Al2Ga2SiO8 [C2/m], (001) in-plane biaxial strain of +1.6%, no out-of-plane cell relaxation
functional: PBE
conduction-band effective mass: 0.35 m_0